{"formula": "hydroxylated m-HfO₂(1̄11) (2.3 terminal OH/nm², 2.3 bridging OH/nm²)", "case": "reaction O-H* + RuCp2 → O-Ru(C5H5)* + CpH (RuCp2 = bis(cyclopentadienyl)ruthenium), in-plane cell area 1.31 nm², pressure of the gas 10 Pa", "xc": "transition-state theory on rev-vdW-DF2//r²SCAN+rVV10", "remark": "this method missed its lab check on sticking probabilities; an upper limit; the reference surface relaxed to a lower form", "log10 of the net rate per site in s⁻¹, ignoring competing reactions (150 °C)": -14.6, "log10 of the net rate per site in s⁻¹, ignoring competing reactions (250 °C)": -11.9, "log10 of the net rate per site in s⁻¹, ignoring competing reactions (350 °C)": -10.0, "log10 of the net rate per site in s⁻¹, ignoring competing reactions (450 °C)": -8.6}